Computed values

| Crystal | Space group | System | Method | net spin magnetisation per cell [μB] | Maximum local spin moment [μB] |
|---|---|---|---|---|---|
| CdRb$_2$Se$_2$O$_6$ | R$\bar{3}$m, No. 166 | Sb$_{\mathrm{Se}}$ center, sublattice concentration 1/6 | r2SCAN+rVV10 | 1 | 0.181 |